First-principles data

ordered Zr$_{0.5}$Ti$_{0.5}$Se$_{0.5}$Te$_{1.5}$ (space group Pm, #6), point defect Fe$_{Ti}$, 12.5% Fe doping | r2SCAN+rVV10 | density of states within about 0.4 eV of the Fermi level: 0.343 states/eV per atom | spin polarisation near the Fermi level: 0.43 % | net spin moment of the cell: 4.592 μB | largest spin moment on one atom: 3.619 μB
MgYPt2 (space group Fm-3m), neutral Y vacancy, 32-atom cell, from the pure elements | HSE06 hybrid DFT (remark: doubtful: it includes the strain energy of another functional's geometry) | formation energy: 3.58 eV
MgLa$_{2}$Al (space group Fm$\bar{3}$m, #225), (110) surface plane, film 8.1 angstroms in thickness | r2SCAN meta-GGA | mean distance to the nearest neighbour: 3.284 Å | distance between the film's outermost nuclei: 5.895 Å | shortest distance between two atoms: 3.251 Å
Ti4CrAlN2 (space group P-6m2), (11-20) surface, 7.3 Å film | DFT (PBEsol) | surface energy: 2.26 J/m2
Ge5Te6 (space group C2/m) | HISS | density of states within about 0.4 eV of the Fermi level: 0.366 states/eV per atom
AlSb (space group Cm, #8), (010) surface plane, film 8.0 angstroms in thickness | r2SCAN meta-GGA (remark: doubtful) | density of states within about 0.2 eV of the Fermi level: 0.153 states/eV per atom
TiTa$_{2}$ (space group I4/mmm, #139), (110) surface plane, film 9.3 angstroms in thickness | HSE06 hybrid DFT (remark: doubtful: it includes the strain energy of another functional's geometry) | surface energy: 2.28 J/m2
LuTlPo$_{2}$ (space group R$\bar{3}$m, #166), (11$\bar{2}$0) surface plane, film 6.6 angstroms in thickness | DFT (PBEsol) | calculated band gap: 0.32 eV
Sr$_{2}$SbBr (space group I4$_{1}$/amd, #141), (101) surface plane, film 5.8 angstroms in thickness | GW (G0W0 from r2SCAN) | calculated band gap: 2.79 eV
MgSc3Ru2 (space group P4/mmm), (110) surface, 6.8 Å film | r2SCAN meta-GGA | surface energy: 1.72 J/m2
Li$_{2}$NiO$_{2}$, (0001)-oriented film, thickness ~10 Å, Cu replacing the outermost Li atoms | HSE06 hybrid DFT | ionization potential: 4.36 eV
Sn$_{3}$GeSi$_{10}$ (space group R3m, #160), point defect V$_{Sn}^{×}$ (site 1 of 3), relative to the pure elements, supercell of 42 atoms | r2SCAN meta-GGA (remark: doubtful: a label or description may not fit the structure that was computed) | formation energy: 1.82 eV
YMn6Ge6 (space group #191), (10-11) surface plane, slab thickness = 3.9 Å | PBEsol+SOC (remark: doubtful: it includes the strain energy of another functional's geometry) | surface energy: 1.90 J/m2
K$_{3}$LaF$_{6}$ (space group C2/m, #12), (010) surface plane, film 6.7 angstroms in thickness | r2SCAN meta-GGA | surface energy: 0.25 J/m2
Mg$_{2}$CoRhSi (space group Pmc2$_{1}$, #26) | DFT-LDA (remark: doubtful: it includes the strain energy of another functional's geometry) | energy of mixing from Mg2Co2Si and Mg2Rh2Si in the P4/mbm structure: 0.585 meV/atom
TaNbRu3 (space group Cmcm) | r2SCAN-L (remark: doubtful: it includes the strain energy of another functional's geometry) | formation energy: -0.21 eV/atom